crystal; symmetry; case; method; DOS within ~0.2 eV of E_F [states/eV per atom]
tetragonal Al3Ir; P4_2/mnm; (100) surface plane, slab thickness = 16.3 Å; r2SCAN; 0.328